At the r2SCAN with semicore states level, an In atom (bonded to 6 O at 2.04 to 2.47 Å) in amorphous In-Zn oxide (In:Zn = 5:1) (defect-free, quenched sample 6) (remark: such values missed their lab check, which had only other elements; a learned potential made the glass) shows a quadrupole coupling C_Q of ¹¹⁵In of -230 MHz.
According to r2SCAN meta-GGA, an In atom (bonded to 5 O; 3.35 Å from the defect) at interstitial H (charge -1; as H on metal; nearest metals In at 1.9 Å, In at 2.0 Å, Zn at 2.7 Å, Ga at 2.9 Å and In at 3.4 Å) in a-In–Ga–Zn–O with cation ratio In:Ga:Zn = 3:1:1 (remark: such values missed their lab check, which had only other elements; a learned potential made the glass; usually not the lowest form at this charge) has a quadrupole coupling C_Q of ¹¹⁵In of 155 MHz and a field-gradient asymmetry η of 0.46.
At the HSE06 on r2SCAN geometries level, an In atom (with a share of the trapped electrons; neighbours O at 2.16, 2.18, 2.27 and 2.38 Å; nearest metal Zn at 2.67 Å; 1.72 Å from the defect) at an O vacancy with one H 2.6 Å away (charge -1; as H on metal; the missing O was bonded to 2 In and 1 Zn; the metals nearest to the vacant site are Zn at 1.7 Å, In at 1.7 Å, In at 1.9 Å, In at 3.2 Å and Zn at 3.7 Å) in amorphous In-Zn oxide (In:Zn = 1:2) (remark: such values missed their lab check, which had only other elements; a learned potential made the glass; metals trap two of the electrons, and in HSE06 such forms are almost never as stable as charge +1) shows a quadrupole coupling C_Q of ¹¹⁵In of -224 MHz and a field-gradient asymmetry η of 0.17.
According to HSE06 on r2SCAN geometries, an In atom (bonded to 5 O; 3.42 Å from the defect) at interstitial H (charge +1; as a hydroxyl; nearest metals Ga at 2.3 Å, In at 2.4 Å, Ga at 2.6 Å, In at 3.0 Å and In at 3.4 Å) in amorphous oxide of In and Ga in the atomic ratio 2:1 (remark: such values missed their lab check, which had only other elements; a learned potential made the glass) has a quadrupole coupling C_Q of ¹¹⁵In of -138 MHz.
At the LAK on r2SCAN geometries level, an In atom (bonded to 5 O; to 4 O without the defect; 2.72 Å from the defect) at interstitial H (charge -1; as a hydroxyl; nearest metals Ga at 2.5 Å, In at 2.6 Å, In at 2.7 Å, In at 3.0 Å and In at 3.2 Å) in a-In–Ga–Zn–O with cation ratio In:Ga:Zn = 2:3:1 (remark: such values missed their lab check, which had only other elements; a learned potential made the glass; it may ionize in a larger cell; metals trap two of the electrons, and in HSE06 such forms are almost never as stable as charge +1) shows a quadrupole coupling C_Q of ¹¹⁵In of -230 MHz.
At the LAK on r2SCAN geometries level, an In atom (bonded to 6 O; 3.12 Å from the defect) at an O vacancy holding one H (charge +1; as H on metal; the missing O was bonded to 2 In, 1 Ga and 1 Zn; nearest metals Ga at 1.9 Å, Zn at 2.1 Å, In at 2.3 Å, In at 2.7 Å and In at 3.2 Å) in amorphous In-Ga-Zn oxide (In:Ga:Zn = 3:2:1) (remark: such values missed their lab check, which had only other elements; a learned potential made the glass; the sign means little, as η is near 1) shows a quadrupole coupling C_Q of ¹¹⁵In of 272 MHz.
At the LAK on r2SCAN geometries level, an In atom (bonded to 5 O and 1 H; to 5 O without the defect; 2.12 Å from the defect) at interstitial H (charge -1; as H on metal; nearest metals In at 1.9 Å, In at 2.1 Å, Ga at 2.3 Å, Ga at 2.6 Å and In at 2.8 Å) in amorphous In-Ga-Zn oxide (In:Ga:Zn = 10:1:1) (remark: such values missed their lab check, which had only other elements; a learned potential made the glass; usually not the lowest form at this charge) shows a quadrupole coupling C_Q of ¹¹⁵In of -208 MHz.
According to LAK on r2SCAN geometries, an In atom (bonded to 6 O at 2.10 to 2.24 Å) in amorphous oxide of In and Ga in the atomic ratio 1:1 (defect-free, melt-quenched sample 6) (remark: such values missed their lab check, which had only other elements; a learned potential made the glass) has a quadrupole coupling C_Q of ¹¹⁵In of 96 MHz.
At the r2SCAN meta-GGA level, an In atom (bonded to 6 O; 2.80 Å from the defect) at interstitial H (charge -1; as a hydroxyl; nearest metals Zn at 2.5 Å, Zn at 2.6 Å, In at 2.8 Å, Ga at 3.0 Å and In at 3.2 Å) in a-In–Ga–Zn–O with cation ratio In:Ga:Zn = 2:1:3 (remark: such values missed their lab check, which had only other elements; a learned potential made the glass; it may ionize in a larger cell; metals trap two of the electrons, and in HSE06 such forms are almost never as stable as charge +1; includes a lasting rearrangement of the glass; the sign means little, as η is near 1) shows a quadrupole coupling C_Q of ¹¹⁵In of -196 MHz and a field-gradient asymmetry η of 0.90.
At the LAK on r2SCAN geometries level, an In atom (bonded to 6 O at 2.09 to 2.24 Å) in a-In–Ga–Zn–O with cation ratio In:Ga:Zn = 1:1:4 (defect-free, melt-quenched sample 5) (remark: such values missed their lab check, which had only other elements; a learned potential made the glass) shows a quadrupole coupling C_Q of ¹¹⁵In of -164 MHz.
At the HSE06 on r2SCAN geometries level, an In atom (bonded to 4 O; to 5 O without the defect; 2.54 Å from the defect) at an O vacancy (charge +2; the missing O was bonded to 1 In and 2 Zn; nearest metals Zn at 2.1 Å, Zn at 2.1 Å, In at 2.5 Å, In at 3.4 Å and Zn at 3.5 Å) in amorphous oxide of In and Zn in the atomic ratio 1:1 (remark: such values missed their lab check, which had only other elements; a learned potential made the glass) shows a quadrupole coupling C_Q of ¹¹⁵In of 268 MHz.
According to r2SCAN meta-GGA, an In atom (with a share of the trapped electrons; neighbours O at 2.13, 2.19, 2.23, 2.30 and 2.47 Å; nearest metal Zn at 2.66 Å; 2.08 Å from the defect) at an O vacancy (charge 0; the missing O was bonded to 2 In, 1 Ga and 1 Zn; nearest metals Zn at 1.7 Å, In at 2.1 Å, In at 2.1 Å, Ga at 2.5 Å and In at 3.3 Å) in a-In–Ga–Zn–O with cation ratio In:Ga:Zn = 1:2:1 (remark: such values missed their lab check, which had only other elements; a learned potential made the glass) has a quadrupole coupling C_Q of ¹¹⁵In of -88 MHz and a field-gradient asymmetry η of 0.50.
According to r2SCAN meta-GGA, an In atom (bonded to 6 O; 2.68 Å from the defect) (the lower in coupling of 2 such) at interstitial H (charge +1; as a hydroxyl; nearest metals In at 2.6 Å, In at 2.7 Å, In at 2.7 Å, In at 3.0 Å and In at 3.1 Å) in a-In–Ga–Zn–O with cation ratio In:Ga:Zn = 4:1:1 (remark: such values missed their lab check, which had only other elements; a learned potential made the glass) has a quadrupole coupling C_Q of ¹¹⁵In of -199 MHz and a field-gradient asymmetry η of 0.11.
At the LAK on r2SCAN geometries level, an In atom (bonded to 5 O at 2.02 to 2.47 Å) in amorphous oxide of In and Zn in the atomic ratio 2:1 (defect-free, melt-quenched sample 5) (remark: such values missed their lab check, which had only other elements; a learned potential made the glass) shows a quadrupole coupling C_Q of ¹¹⁵In of -436 MHz.
According to r2SCAN meta-GGA, an In atom (bonded to 5 O; 3.70 Å from the defect) at an O vacancy holding one H (charge -1; as H on metal; the missing O was bonded to 3 In; nearest metals In at 1.7 Å, In at 1.7 Å, In at 2.2 Å, Zn at 3.1 Å and Zn at 3.3 Å) in low-density amorphous InGaZnO4 (4.75 g/cm³) (remark: such values missed their lab check, which had only other elements; a learned potential made the glass; it may ionize in a larger cell; metals trap two of the electrons, and in HSE06 such forms are almost never as stable as charge +1) has a quadrupole coupling C_Q of ¹¹⁵In of 413 MHz and a field-gradient asymmetry η of 0.66.
According to LAK on r2SCAN geometries, an In atom (bonded to 5 O at 2.12 to 2.20 Å) in amorphous In-Ga oxide (In:Ga = 3:1) (defect-free, quenched sample 5) (remark: such values missed their lab check, which had only other elements; a learned potential made the glass) has a quadrupole coupling C_Q of ¹¹⁵In of 247 MHz.
At the HSE06 on r2SCAN geometries level, an In atom (bonded to 5 O; 2.87 Å from the defect) at an O vacancy (charge 0; the missing O was bonded to 2 In and 2 Zn; nearest metals In at 1.7 Å, Zn at 1.9 Å, Zn at 2.1 Å, In at 2.9 Å and Zn at 3.2 Å) in amorphous oxide of In and Zn in the atomic ratio 1:5 (remark: such values missed their lab check, which had only other elements; a learned potential made the glass; it may ionize in a larger cell) shows a quadrupole coupling C_Q of ¹¹⁵In of 256 MHz.
According to HSE06 on r2SCAN geometries, an In atom (neighbours O at 2.11, 2.11, 2.12, 2.18 and 2.18 Å; nearest metal Zn at 3.02 Å; 2.19 Å from the defect) at an O vacancy (charge +2; the missing O was bonded to 2 In and 2 Zn; nearest metals Zn at 2.1 Å, In at 2.2 Å, In at 2.3 Å, Zn at 2.4 Å and Zn at 3.2 Å) in a-In–Ga–Zn–O with cation ratio In:Ga:Zn = 5:1:6 (remark: such values missed their lab check, which had only other elements; a learned potential made the glass) has a quadrupole coupling C_Q of ¹¹⁵In of 255 MHz and a field-gradient asymmetry η of 0.66.
At the LAK on r2SCAN geometries level, an In atom (bonded to 6 O; 3.62 Å from the defect) at an O vacancy with one H 2.7 Å away (charge -1; as H on metal; the missing O was bonded to 1 In and 2 Ga; the metals nearest to the vacant site are Ga at 0.8 Å, In at 2.3 Å, Ga at 2.8 Å, Ga at 3.2 Å and Ga at 3.5 Å) in amorphous oxide of In and Ga in the atomic ratio 1:2 (remark: such values missed their lab check, which had only other elements; a learned potential made the glass; metals trap two of the electrons, and in HSE06 such forms are almost never as stable as charge +1) shows a quadrupole coupling C_Q of ¹¹⁵In of 139 MHz.
According to LAK on r2SCAN geometries, an In atom (bonded to 6 O at 2.11 to 2.29 Å) in amorphous In-Ga-Zn oxide (In:Ga:Zn = 2:1:1) (defect-free, quenched sample 8) (remark: such values missed their lab check, which had only other elements; a learned potential made the glass) has a quadrupole coupling C_Q of ¹¹⁵In of 237 MHz.
At the r2SCAN with semicore states level, an In atom (bonded to 5 O at 2.04 to 2.60 Å) in amorphous oxide of In and Ga in the atomic ratio 1:5 (defect-free, melt-quenched sample 3) (remark: such values missed their lab check, which had only other elements; a learned potential made the glass; the sign means little, as η is near 1) shows a quadrupole coupling C_Q of ¹¹⁵In of -227 MHz.